First-principles data

The reaction Ga-O + CH3OH → Ga-OCH3 + H-O of one molecule with one Ga-O bond in InGaZnO$_{4}$ (amorphous) (for cleavage of one 1.84 Å bond chosen for its low final-state energy, with attack on Ga bound to 4 O and the leaving O bridging 2 Ga and 1 Zn at 111° and 123° to the cleaved bond) was studied in r2SCAN+rVV10 (remark: barely checked against measurements; a learned potential made the glass; other bonds change too; probably about 0.2 eV too low, to judge by coupled cluster on molecules; the search is unsure in glasses with a metal), where its E$_{TS}$ (vs. free gas + empty glass) equals 1.11 eV.
The reaction Si-CH3 + HBr → Si-Br + CH4 of one molecule with one Si-CH3 bond in amorphous SiC:H dielectric whose H atomic fraction is 42% (represented by Si$_{40}$C$_{44}$H$_{60}$) (low-product bond of 1.89 Å, the attacked Si in 4-fold C coordination, the leaving C linked to 3 H and 1 Si at 104°, 109° and 122° to the bond) was studied in PBE0-D3(BJ) on r2SCAN+rVV10 geometries (remark: barely checked against measurements; the glass is a bond-switching model; probably about 0.2 eV too low, to judge by coupled cluster on molecules; the highest of 2 saddles; a higher saddle may lie on the way), where its E$_{TS}$ (vs. free gas + empty glass) equals 1.52 eV and its barrier height from the molecule's lowest-energy configuration adjacent to the bond equals 1.89 eV.
The etch step (*O)SiF3 + HF(g) + H2O(g) → *OH + H2O(g) + SiF4(g) (HF breaking the last Si-O back bond, with H2O as the proton's relay; once the site has reacted with 1 HF) on α-quartz SiO2(0001) with 9.7 geminal silanols per nm² (1.44 nm² cell) was studied in HSE06-D3(BJ)//r2SCAN+rVV10 (remark: r2SCAN+rVV10 missed its lab check on barriers; a higher saddle may lie on the way), where its relative energy of the transition state, with the separated reactants as zero equals 0.04 eV.